At the PBEsol level, orthorhombic Cd3Pb2Sn3S8 (space group Pmm2) shows a ΔH_mix relative to Pb5Sn3S8 (Pmm2) and Cd5Sn3S8 (Pmm2) of 30.68 meV/atom.
At the SCAN+rVV10 level, orthorhombic Cd2Pb3Sn3S8 (space group Pmm2) (remark: doubtful: it includes the strain energy of another functional's geometry) shows a ΔH_mix relative to Pb5Sn3S8 (Pmm2) and Cd5Sn3S8 (Pmm2) of 18.56 meV/atom.
At the LDA level, orthorhombic Cd4PbSn3S8 (space group Pmm2) (remark: doubtful: it includes the strain energy of another functional's geometry) shows a ΔH_mix relative to Pb5Sn3S8 (Pmm2) and Cd5Sn3S8 (Pmm2) of 4.359 meV/atom.